MACE-MPA-0+D3(BJ) (machine-learned potential) gives trigonal ordered Ga0.5Al0.5As0.5Sb0.5 (No. 156) (+1% biaxial strain in the (0001) plane) an average volume per atom of 25.9 Å³ per atom.
r²SCAN+rVV10 gives orthorhombic InOH (No. 70) an average volume per atom of 11.8 Å³ per atom.
PBE+U predicts that monoclinic GdLa2Cd2As6 (No. 12) has an average volume per atom of 24.5 Å³ per atom.
GGA-PBEsol predicts that trigonal Li2AlGa2As (No. 156) (+1.5% biaxial strain in the (10-10) plane) has an average volume per atom of 18.2 Å³ per atom.
MACE-MPA-0 (machine-learned potential) predicts that monoclinic PbCd6HgSe8 (No. 6) (+1.5% biaxial strain in the (001) plane) has an average volume per atom of 32.1 Å³ per atom.
GGA-PBEsol predicts that MoAl (Cmmm) (+1.5% uniaxial strain along [100]) has an average volume per atom of 15.0 Å³ per atom.
WC gives CeO (Fm-3m) an average volume per atom of 15.0 Å³ per atom.
r²SCAN predicts that orthorhombic ordered InP0.4As0.6 (No. 44) (+1.5% biaxial strain in the (010) plane) has an average volume per atom of 27.9 Å³ per atom.